Within HSE06, an Os_Hf center in monoclinic hafnium(IV) oxide (charge +3, spin 1/2, about C1 symmetry) is found to have an integrated spin density summed over all Hf sites of 0.01 electrons, an integrated spin density summed over all O sites of 0.32 electrons and an integrated spin density summed over all Os sites of 0.67 electrons.